Computed values

- Ag1 Au1 In1 (100) surface (I4mm), 10.7 Å thick: PBEsol density of states within about 0.2 eV of the Fermi level 0.303 states/eV per atom
- SrMgAuAg (R3m), (11-20) surface, 9.4 Å film: PBEsol density of states within about 0.2 eV of the Fermi level 0.467 states/eV per atom
- Pt2 Sc3, (10-10) thin film, ~12 Å thick: HSE06 density of states within about 0.2 eV of the Fermi level 0.515 states/eV per atom
- C1 P2 Sc4 (100) surface (Pbam), 12.9 Å thick: SCAN+rVV10 density of states within about 0.2 eV of the Fermi level 0.750 states/eV per atom
- In1 Zr5 (010) surface (Cmmm), 20.4 Å thick: HSE06 density of states within about 0.2 eV of the Fermi level 1.091 states/eV per atom
- Ta2NbWRu2 (Cmmm): r2SCAN+rVV10 density of states within about 0.2 eV of the Fermi level 0.664 states/eV per atom
- Al1 Si2 Zr2 (100) surface (Immm), 3.9 Å thick: r2SCAN density of states within about 0.2 eV of the Fermi level 0.729 states/eV per atom
- Y2RuNi (P4/mmm), (110) surface, 9.5 Å film: HSE06 (remark: doubtful) density of states within about 0.2 eV of the Fermi level 0.593 states/eV per atom
- Ir2 Pt1 (100) surface (I4/mmm), 9.6 Å thick: optB88-vdW density of states within about 0.2 eV of the Fermi level 1.427 states/eV per atom
- UBiTe (P4/nmm): LDA density of states within about 0.2 eV of the Fermi level 3.001 states/eV per atom, spin polarisation near the Fermi level 87.92 %, largest spin moment on one atom 2.361 μB
- Fe2 Mn1 Ni3 (010) surface (Amm2), 6.9 Å thick: HSE06 density of states within about 0.2 eV of the Fermi level 0.208 states/eV per atom, spin polarisation near the Fermi level 10.94 %, largest spin moment on one atom 4.161 μB
- MgPt2Al (P4/mmm), (110) surface, 8.2 Å film: optB88-vdW density of states within about 0.2 eV of the Fermi level 0.396 states/eV per atom
- Sb1 Se1 (C2/m): r2SCAN+D3(BJ) density of states within about 0.2 eV of the Fermi level 0.072 states/eV per atom
- Cu2 Gd1 Ge2 (I4/mmm): HSE03 density of states within about 0.2 eV of the Fermi level 0.201 states/eV per atom, spin polarisation near the Fermi level -2.51 %, largest spin moment on one atom 7.112 μB
- Ge1 La1 Rh1, (11-20) thin film, ≈8-Å-thick layer with the outermost Ge substituted by Si, indices in the ordered crystal's lattice basis: PBEsol density of states within about 0.2 eV of the Fermi level 0.649 states/eV per atom
- As1 Pd2 Se1 (001) surface (P2_1/c), 14.2 Å thick: TM density of states within about 0.2 eV of the Fermi level 0.502 states/eV per atom
- Hf1 Sb2 (101) surface (I4/mcm), 6.8 Å thick: PBEsol density of states within about 0.2 eV of the Fermi level 0.581 states/eV per atom
- Al1 Pt1 Ru1 Ti1 (110) surface (P4mm), 11.1 Å thick: PBEsol density of states within about 0.2 eV of the Fermi level 0.387 states/eV per atom
- AgIn5 (Cmmm), (010) surface, 13.1 Å film: r2SCAN (remark: doubtful) density of states within about 0.2 eV of the Fermi level 0.399 states/eV per atom
- Co4 Fe1 Ni4 (I4/mmm): HISS density of states within about 0.2 eV of the Fermi level 0.286 states/eV per atom, spin polarisation near the Fermi level -36.50 %, largest spin moment on one atom 3.357 μB
- PtPd8 (I4/mmm): BEEF-vdW density of states within about 0.2 eV of the Fermi level 2.141 states/eV per atom
- Ir3 Sc2 Y1 (101) surface (P4/mmm), 12.3 Å thick: LDA (remark: doubtful) density of states within about 0.2 eV of the Fermi level 0.499 states/eV per atom
- Ag1 Ir1 Sc2 (110) surface (Fm-3m), 6.9 Å thick: HSE12s+SOC density of states within about 0.2 eV of the Fermi level 0.700 states/eV per atom
- Cu1 Ti1 Zr1 (100) surface (P4/nmm), 7.6 Å thick: LDA density of states within about 0.2 eV of the Fermi level 1.214 states/eV per atom
- Au1 Pt3 (110) surface (P4/mmm), 5.9 Å thick: PBEsol density of states within about 0.2 eV of the Fermi level 1.466 states/eV per atom
- Au4 Hf1 V1 (101) surface (P4/mmm), 6.4 Å thick: r2SCAN density of states within about 0.2 eV of the Fermi level 0.608 states/eV per atom, largest spin moment on one atom 0.000 μB
- Ag1 Al1 Zr1 (11-20) surface (P6_3/mmc), 6.8 Å thick: r2SCAN density of states within about 0.2 eV of the Fermi level 1.010 states/eV per atom
- Pt3Ni4 (R3m): WC density of states within about 0.2 eV of the Fermi level 1.613 states/eV per atom, spin polarisation near the Fermi level -68.50 %, largest spin moment on one atom 0.797 μB
- Mo3 Ta1 Ti2, (110) thin film, ~9 Å thick: vdW-DF2 density of states within about 0.2 eV of the Fermi level 0.992 states/eV per atom
- Rh5 Ti6 V1 (010) surface (Cmmm), 12.9 Å thick: PBEsol density of states within about 0.2 eV of the Fermi level 0.881 states/eV per atom
- Pt2 Si3 Ta1, (010) thin film, ≈9-Å-thick layer with the outermost Ta substituted by V, indices in the ordered crystal's lattice basis: mBEEF density of states within about 0.2 eV of the Fermi level 0.427 states/eV per atom
- C1 Nb1 V1 (010) surface (C2/m), 9.0 Å thick: PBEsol density of states within about 0.2 eV of the Fermi level 0.683 states/eV per atom